r²SCAN run on orthorhombic Cd₂HgSe₃ in Imm2, no. 44 finished: a = 4.353 Å, b lattice parameter = 13.05 Å, c = 6.142 Å
rMS-RPBEl run on In2PSb in I-42d, (110) surface, 6.6 Å film finished: EA = 4.3 eV
HSE run on (001) orthorhombic BaPdZn₂ surface in Cmcm, no. 63, film thickness 11.3 Å finished: work function = 3.3 eV
r²SCAN+SOC run on trigonal TiNbSi in P31m, no. 157, Mo_Ti defect, site fraction 1/9 finished: density of electronic states g(E) within roughly 0.4 eV on either side of the Fermi level = 0.736 states/eV per atom